DFT results

Calculations on interstitial Zn in Al4Sb3As (P-43m) (an ordered alloy) with DD-RSH-CAM yield a distance from the Zn atom to its nearest neighbour, Al (charge +2) of 2.81 Å, a distance from the Zn atom to its nearest neighbour, Al (charge +1) of 2.82 Å and a distance from the Zn atom to its nearest neighbour, Al (charge 0) of 2.83 Å.